First-principles data

Within MACE-MPA-0 (machine-learned potential), Ti3Sc (#63) is found to have a bulk modulus of 103 GPa.